1. 4H-SiC in P6$_{3}$mc, cadmium substitutional on silicon, 4H polytype, charge 0, spin 1, on the hexagonal site of Si, about Cs symmetry, nucleus: Si with 4 C at 1.83 to 1.90 Å, 1.83 Å from the atom with the most spin, mean of 2 alike: DD-PBE0 on HSE06 geometries net spin within the atom's Voronoi cell 0.001 electrons
2. outward diffusion of S at the Si-terminated NiSi2(111) surface, 2.0 S atoms/nm², from its most stable site 2.58 to 5.16 Å deep to that up to 2.58 Å deep: rev-vdW-DF2 (remark: not checked against measurements; a whole plane shifted sideways, so it may depend on the slab's size; not the effective barrier, as the route passes a lower minimum that would trap the atom) saddle-point energy relative to the initial site, ZPE not included 0.48 eV
3. CuAu-ordered GaAlAs2 in P-4m2, interstitial Pd, an ordered alloy: HSE06 (remark: a lower state may be missing; a further charge may be stable; a charge may not be stable; this method missed its lab check) highest stable charge state 1 e, lowest charge state that is stable 0.00 e
4. m-phase ZrO$_{2}$ (P21/c) containing barium at 6.25% and tantalum at 12.5% of all cations, zero external stress, random alloy modelled by one Zr$_{26}$Ta$_{4}$Ba$_{2}$O$_{64}$ SQS: r2SCAN ε$_{r}$^S (static, mean) 22.8, lowest principal static κ at fixed strain 18.3, second-largest principal static permittivity at constant strain 23.8, largest principal static relative permittivity ε^S 26.2
5. initially bare amorphous Al$_{2}$O$_{3}$ surface at an adsorbed HBr coverage of 2.7 nm⁻², cell area 1.11 nm²: rev-vdW-DF2//r2SCAN+rVV10 (remark: a rebuilt layer, which a real surface needn't reach; one patch of a glass that a learned potential made) shift of the vacuum level from the unmodified surface, relative to the potential deep in the slab 0.00 eV
6. Si(100)-(2×1):Br with one Br per dimer Si atom, recoil ejection of Si from the surface, θ = 0° kick along the outward normal to Si, 17.93 eV, anchored by 4 Si-Si bonds, 3.31 Å below the highest atom, 1.18 nm² cell, 0 K, single trajectory: r2SCAN molecular dynamics force pulling the Si atom back toward the surface at 116.45 fs 0.28 eV/Å
7. hydroxyl-covered monoclinic HfO$_{2}$(001) with a bridging OH density of 7.6 × 10¹⁴ cm⁻², F atom (bonded to H, and to Hf of the surface; donating an H bond to O) of intact adsorbed HF, adsorbed at an areal density of 0.95/nm²: r2SCAN on r2SCAN+rVV10 geometries (remark: at best metastable, as a reacted form is lower) Bader charge on F in the ground state -0.80 e, Bader charge of F with the core hole (hole charge included) -0.02 e, ΔN$_{Bader}$ of the adsorbate (core-hole state minus ground state, overestimates charge transfer) 0.20
8. amorphous InGaZnO4 (cooled at 270 K/ps), O atom (of a hydroxyl; neighbours Ga at 1.85 Å (which has 4 O), Ga at 1.99 Å (5 O); H at 0.982 Å; 0.98 Å from the defect) at interstitial H (charge +1; as a hydroxyl; nearest metals Ga at 2.3 Å, Zn at 2.5 Å, Zn at 2.6 Å, Ga at 2.6 Å and Zn at 2.8 Å), 1 eV broadening, energy scale calibrated to ZnO's measured peak: r2SCAN with half a core hole (remark: not checked against measurements; a learned potential made the glass; includes a lasting rearrangement of the glass) O K-edge σ$_{abs}$ at peak 1 of 4 1.05 Mb, peak absorption cross section at the oxygen K edge (2nd peak out of 4) 1.20 Mb, O K-edge XAS peak height (absolute cross section, 3rd of 4 peaks) 0.73 Mb, photoabsorption cross-section σ at O K-edge peak 4 of 4 0.73 Mb
9. zinc blende Zn$_{0.67}$Mg$_{0.33}$O doped with Sc on 12.5% of cation sites, charge-compensated by cation vacancies on 6.25% of cation sites, zero external stress, random alloy modelled by one Zn$_{23}$Mg$_{16}$Sc$_{6}$O$_{48}$ SQS: HSE06 on r2SCAN+rVV10 geometries (remark: not checked against measurements) ΔE vs. wurtzite (B4) 20.9 meV per formula unit
10. a-In$_{2}$O$_{3}$, In atom (bonded to 5 O and 1 H; to 5 O without the defect; 1.98 Å from the defect) at an O vacancy holding one H (charge +1; as H on metal; the missing O was bonded to 4 In; nearest metals In at 2.3 Å, In at 2.4 Å, In at 2.5 Å, In at 2.6 Å and In at 3.5 Å): r2SCAN (remark: such values missed their lab check, which had only other elements; a learned potential made the glass) ¹¹⁵In nuclear quadrupole coupling constant (C_Q) -264 MHz, quadrupolar asymmetry parameter η$_{Q}$ 0.47
11. orthorhombic ZrSi$_{2}$ in Cmcm, C49 phase (c < a < b setting), uniaxial tension along [001], lateral stresses relaxed: r2SCAN (remark: past the first instability in r2SCAN) effective elastic modulus of the slowest sound wave at tensile strain ε = 10% 45.7 GPa, effective elastic modulus of the slowest sound wave at tensile strain ε = 15% 27.6 GPa, effective elastic modulus of the slowest sound wave at tensile strain ε = 22.5% -84.0 GPa
12. tetragonal ordered In$_{0.5}$Al$_{0.5}$P in P$\bar{4}$m2, arsenic substitutional on aluminum, dopant-favourable growth limit, (Δμ_As, Δμ_Al) = (-0.02, -1.49) eV with respect to the elements: r2SCAN with HSE06 band edges (remark: not checked against measurements) charge-state +2 formation energy (E$_{F}$ at the VB maximum) 0.02 eV, charge-state +1 formation energy (E$_{F}$ at the VB maximum) 0.64 eV, charge-state 0 formation energy (E$_{F}$ at the VB maximum) 1.68 eV, charge-state -1 formation energy (E$_{F}$ at the VB maximum) 3.74 eV, charge-state -2 formation energy (E$_{F}$ at the VB maximum) 6.12 eV, formation energy with the Fermi level at midgap 1.68 eV
13. α-GaN, germanium substitutional on gallium neighboring a manganese substitutional on gallium, charge +1, spin 2, about C1 symmetry, nucleus: Mn with 4 N at 1.92 to 2.08 Å, part of the defect and with the most spin: DD-PBE0 on HSE06 geometries (remark: not checked against measurements) e²Qq/h (⁵⁵Mn) 91.5 MHz
14. iron-doped wurtzite AlN (25% of cation sites), zero external stress, random alloy modelled by one Al$_{36}$Fe$_{12}$N$_{48}$ SQS: LDA (remark: not checked against measurements; an electronic state is unsure) lattice parameter a 3.098 Å, cell length c 4.966 Å
15. ferroelectric LiNbO$_{3}$, palladium substitutional on niobium, dopant-favourable growth limit, (Δμ_Pd, Δμ_Nb) = (-0.08, -7.72) eV with respect to the elements: r2SCAN with HSE06 band edges (remark: not checked against measurements) charge-state -5 formation energy (E$_{F}$ at the VB maximum) 20.14 eV, formation energy with the Fermi level at midgap 2.01 eV
16. HfZrO4 in Pc, Ga on Hf's site next to interstitial H, polar orthorhombic phase, Hf and Zr in alternate (001) planes, charge -1, spin 1/2, about C1 symmetry, nucleus: O with 1 Hf at 1.98 Å and 1 Zr at 2.04 Å, 2.47 Å from the atom with the most spin: PBEsol on HSE06 geometries (remark: this charge is never the stable one) isotropic hyperfine interaction with the oxygen-17 nucleus -37.9 MHz, ¹⁷O anisotropic HFCC A$_{aniso}$ (A∥ = A$_{iso}$ + 2A_aniso) -5.37 MHz, electric quadrupole interaction constant eQV_zz/h of O-17 1.11 MHz, net spin within the atom's Voronoi cell 0.044 electrons
17. TaHCl$_{4}$···GeH$_{3}$Cl product complex formed by gas-phase ligand exchange between TaCl$_{5}$ and GeH$_{4}$, calculated as a singlet: PW6B95-D3(BJ)//ωB97X-D3(BJ) (remark: not checked against measurements) enthalpy relative to the separated reactants at 298 K 32.9 kJ mol⁻¹
18. H$_{3}$PO$_{4}$-promoted aqueous-phase hydrolysis of the Si-Ge linkage in the SiH(OH)$_{2}$-GeH$_{3}$ cluster representing SiGe, 3 additional explicit water molecules, 1 M etchant, associative mechanism: PBE0-D3(BJ)/SMD//B3LYP-D4 (remark: this method missed its lab check; ωB97M-V's barriers for Ge and SiGe are far above those from measured etch rates) overall free-energy barrier ΔG‡ (25 °C, largest climb from the reactants or any earlier minimum) 81.2 kJ mol⁻¹, per-bond log10 TST rate (rate in s⁻¹) for 1 M etchant at T = 25 °C -1.4
19. α-cristobalite SiO$_{2}$(101) surface with 4.9 single silanol groups/nm², reaction Si-O-H* + LaCp3 → Si-O-La(C5H5)2* + CpH (next cycle's ligand exchange; following O-H* + SiCl4 → O-SiCl3* + HCl and then O-SiCl3* + H2O → O-SiCl2(OH)* + HCl and then O-SiCl2(OH)* + H2O → O-SiCl(OH)2* + HCl and then O-SiCl(OH)2* + H2O → O-Si(OH)3* + HCl; the grafted Si is bonded to one O of the surface), simulation cell of area 1.63 nm²: RPBE//r2SCAN+rVV10 (remark: r2SCAN+rVV10 missed its lab check on barriers) barrier height ΔE‡ referenced to the adsorbed reactant state 0.53 eV, E(TS) − E(separated reactants) 0.69 eV, reverse activation barrier E$_{a}$,r with respect to the adsorbed products 0.56 eV
20. SiH2I2 adsorbed on Si/Ti-terminated Ti5Si3(0001): rev-vdW-DF2 (remark: the program warned about an electronic state; an adsorbate has partly split; some starts fell apart, so it may be short-lived) shortest adsorbate-to-substrate I–Ti bond distance 2.74 Å, shortest adsorbate-to-substrate Si–Ti bond distance 2.49 Å, shortest adsorbate-to-substrate H–Ti bond distance 1.85 Å, max. I-Si bond length (adsorbate) 3.10 Å, max. Si-H bond length (adsorbate) 1.63 Å
21. zircon-type ZrSiO$_{4}$, fluorine substitutional on oxygen neighboring a lanthanum substitutional on zirconium, charge +1, spin 1/2, about C1 symmetry, nucleus: O with 1 Si at 1.66 Å and 2 Zr at 2.21 to 2.30 Å, 2.26 Å from the atom with the most spin: DD-PBE0 on HSE06 geometries (remark: the defect's images may have set the spin's place; the sign means little, as η is near 1) electric quadrupole interaction constant eQV_zz/h of O-17 4.23 MHz
22. Pt(111) slab with a p(2×2) array of O adatoms in threefold fcc positions (¼ monolayer), C atom (in C9H9O3Ru; bonded to 2 H, C and Ru; C-C 1.44 Å, C-Ru 2.21 Å) of the adsorbed product of the step Ru(dmbd)(CO)3 → C9H9O3Ru* + H* (Ru(dmbd)(CO)3 dissociates at a C-H bond of one of the diene's methyls; dmbd = 2,3-dimethylbutadiene), adsorbed at an areal density of 0.94/nm²: RPBE ΔSCF on r2SCAN+rVV10 geometries (remark: not checked against measurements; the program warned about the relaxation's electronic state; the product may have lower forms) core-level C 1s binding-energy shift (relative to C bonded to 2 H, C and Ru in gaseous Ru(dmbd)(CO)3, after adding the adsorbate-free surface's work function) -0.95 eV
23. orthorhombic PdSi in Pnma, MnP structure with b < a < c, sheared on the (101) plane in the [010] direction, remaining stresses relaxed to zero: PBEsol true stress in shear at 15.8% strain 10.5 GPa, true stress in shear at 16.2% strain 10.4 GPa, true stress in shear at 16.6% strain 9.87 GPa, true stress in shear at 17.5% strain 9.07 GPa
24. hexagonal La$_{2}$O$_{3}$, germanium substitutional on lanthanum neighboring the hydrogen interstitial, charge +2, C1 symmetry, local vibrational mode: the 3rd highest of 3 found about its light atoms, a bend or wag of H across its bond to O: RPBE at r2SCAN's lattice harmonic vibrational wavenumber 790 cm⁻¹
25. Ir(111) slab with a p(2×2) array of O adatoms in threefold fcc positions (¼ monolayer), F atom (bonded to Ti, and to Ir of the surface; F-Ti 2.08 Å, F-surface Ir 2.06 Å) of intact adsorbed TiF4, adsorbed at an areal density of 0.98/nm²: r2SCAN ΔSCF on r2SCAN+rVV10 geometries (remark: its lab check passed, but had no case like this; partly dissociated, with a bond stretched by over 18%; a bond of the surface opens) F 1s core-level binding energy relative to E$_{F}$ (calibrated against one experimental peak) 683.17 eV
26. MoSi2 in I4/mmm, dissolved Mg, rich limits set by the pure elements or spontaneous vacancies, ignoring other compounds: RPBE on r2SCAN geometries (remark: not checked against measurements; may not be converged with the cell's size; this route is in doubt) activation energy for interstitial diffusion at equilibrium under Mo-rich conditions, referenced to the most stable site 6.96 eV, activation energy for interstitial diffusion at equilibrium under Si-rich conditions, referenced to the most stable site 6.27 eV
27. interstitial P atom beneath the Pd(100) surface, 1.6 P/nm², most stable site at a depth of 2.15–4.3 Å: rev-vdW-DF2 h_P above the clean-surface top atomic plane -3.65 Å, nearest-neighbor P–Pd distance 2.18 Å, Bader charge on P 0.65 e
28. reactant complex of the gas-phase abstraction Ti(CH3)2Cp2 + NH2 → Ti(CH2)(CH3)Cp2 + NH3, calculated as a doublet: r2SCAN-D4//ωB97X-D3(BJ) (remark: not checked against measurements) enthalpy relative to the separated reactants at 298 K -7.3 kJ mol⁻¹
29. (0001)-oriented wurtzite-phase ZnO, surface-hydroxylated to 5.6 bridging OH groups/nm², C atom (in C2H6Al; bonded to 3 H and Al; C-Al 1.96 Å) of reacted AlMe3 (split into C2H6Al (on O) and CH3 (on Zn)), adsorbed at an areal density of 0.92/nm²: HSE06 ΔSCF on r2SCAN+rVV10 geometries (remark: not checked against measurements; the slab has an unscreened polarization field; other products may be lower) C 1s CLS (reference: C bonded to 3 H and Al in TMAl gas) -3.06 eV
30. zircon-type HfSiO$_{4}$, silicon on the hafnium site neighboring a missing hafnium atom, charge 0, spin 1, about C1 symmetry, nucleus: Si with 4 O at 1.59 to 1.67 Å, part of the defect, 3.97 Å from the atom with the most spin: HSE06 (remark: the isotropic part lacks core polarization) ²⁹Si a$_{iso}$ 0.05 MHz, A$_{dip}$(²⁹Si) (A∥ = A$_{iso}$ + 2A_dip) -0.20 MHz
31. the transition state in the aqueous oxidation of the Si-Si bond of SiF-Si at a corner of a ten-atom cage cut from silicon and capped with H, as on a (111) face (a cluster model of silicon) by H2SO5, 3 further explicit waters, etchant at 1 mol/L, its parts already together, one-step oxidation; at this point: 2 Si-O bonds form, Si-Si breaks, O-O breaks and 2 H transfers: ωB97M-V/SMD//B3LYP-D4 Wiberg bond order between the central Si and the leaving Si 0.79, IAO-derived charge of the silicon center 0.82 e, IAO atomic charge on the departing Si atom 0.18 e, WBI(Si–O, forming) 0.46
32. monoclinic ZrO$_{2}$, chlorine substitutional on oxygen neighboring a strontium substitutional on zirconium, q = +3, 3-fold coordinated O site, host O–Zr bond lengths 2.05–2.16 Å: r2SCAN Bader charge of one Zr atom 3.4 Å from the defect center 2.62 e, Bader charge of one Zr atom 3.5 Å from the defect center 2.62 e, Bader charge of one Zr atom 3.8 Å from the defect center 2.62 e, average Bader charge of 2 O atoms 3.9 Å from the defect center -1.17 e, Bader charge of one O atom 4.7 Å from the defect center -1.34 e, Bader charge of one O atom 5.7 Å from the defect center -1.33 e